According to hybrid DFT (HSE06), interstitial hydrogen near the interface between Si2N2O and Si(001) (d = 4.5 Å from interface 2 into a-Si2N2O, bonding: 1 N (q = +1), 1 N (q = -1)) (remark: one site in one model; one charge is only metastable; its depth differs with its charge; this method missed its lab check) has a Fermi energy relative to the Si VBM at which charge states +1 and 0 are equally stable of 4.03 eV, a depth of the (+1/0) transition level below the Si conduction band edge of -2.90 eV, a thermodynamic transition level ε(+1/0) relative to the valence band maximum of amorphous Si2N2O of 5.66 eV and a conduction band minimum of amorphous Si2N2O minus the (+1/0) charge transition level of -0.65 eV. According to TASK, a silicon vacancy close to the Si(001)/Si4O5N2 interface (depth 3.4 Å in Si (interface 1), site coordinated by 4 Si) (remark: one site in one model; a nearby site is lower; a lower state of another sort isn't counted; a broken-symmetry spin state; the same calculation in HSE06 missed its lab check) has a Fermi energy relative to the Si VBM at which charge states 0 and -1 are equally stable of 0.54 eV. At the DFT (r2SCAN) level, N on Si's site near the interface of SiO2 on Si(001) (model 2) (3.1 angstroms inside the silicon from interface 1) (remark: one site in one model; one charge is only metastable; the same calculation in HSE06 missed its lab check) shows a Fermi energy relative to the Si VBM at which charge states +1 and 0 are equally stable of -0.28 eV. At the DFT (r2SCAN) level, a Si vacancy near the interface of HfO2/SiO2 on Si(001) (1.7 Å into the Si from interface 1, the upper (001) face of Si against SiO2, at a site bonded to 4 Si) (remark: one site in one model; includes a wider rearrangement of the stack; the same calculation in HSE06 missed its lab check) shows a Fermi energy relative to the Si VBM at which charge states 0 and -1 are equally stable of 0.39 eV. At the DFT (r2SCAN) level, the N_Si point defect near the HfO2/Si(001) interface (1.8 Å beneath the top (001) surface of Si in contact with HfO2, interface 1) (remark: one site in one model; one charge is only metastable; includes a wider rearrangement of the stack; the same calculation in HSE06 missed its lab check) shows a Fermi energy relative to the Si VBM at which charge states +1 and 0 are equally stable of -0.04 eV, a Fermi energy relative to the Si VBM at which charge states +1 and -1 are equally stable of -0.54 eV, a Fermi energy relative to the Si VBM at which charge states 0 and -1 are equally stable of -1.04 eV and a Fermi energy relative to the Si VBM at which charge states -1 and -3 are equally stable of 1.51 eV. At the hybrid DFT (HSE06) level, a silicon vacancy close to the Si(001)/Si3N4 interface (3.8 angstroms inside the silicon from interface 1) (remark: one site in one model; a metastable level; the defect moves or rebonds away from this site; includes a wider rearrangement of the stack; the carrier is trapped on other atoms nearby; this method missed its lab check) shows a Fermi energy relative to the Si VBM at which charge states +1 and 0 are equally stable of 0.05 eV. At the DFT (r2SCAN) level, an O vacancy near the interface of ZrO2/SiO2 on the Si(001) substrate (1.7 Å into amorphous SiO2 from interface 3 (second SiO2/ZrO2 interface), site bonded to 2 Si) (remark: one site in one model; one charge is only metastable; the same calculation in HSE06 missed its lab check) shows a Fermi energy relative to the Si VBM at which charge states +1 and 0 are equally stable of -1.17 eV. According to hybrid DFT (HSE06), a silicon vacancy close to the Si(001)/Al2O3 interface (3.0 Å into the Si from interface 2, the lower (001) face of Si against Al2O3, at a site bonded to 4 Si) (remark: one site in one model; includes a wider rearrangement of the stack; this method missed its lab check) has a Fermi energy relative to the Si VBM at which charge states -1 and -2 are equally stable of 0.81 eV, a depth of the (-1/-2) transition level below the Si conduction band edge of 0.32 eV, a thermodynamic transition level ε(-1/-2) relative to the valence band maximum of amorphous Al2O3 of 4.22 eV and a conduction band minimum of amorphous Al2O3 minus the (-1/-2) charge transition level of 1.21 eV. According to DFT (r2SCAN), an O vacancy near the interface of Hf0.5Zr0.5O2/SiO2 on the Si(001) substrate (0.6 Å into the amorphous SiO2 from interface 2, the first interface of SiO2 with Hf0.5Zr0.5O2, at a site bonded to 2 Si) (remark: one site in one model; one charge is only metastable; the carrier is trapped on other atoms nearby; not converged with the cell's size; the same calculation in HSE06 missed its lab check) has a Fermi energy relative to the Si VBM at which charge states +1 and 0 are equally stable of -1.84 eV.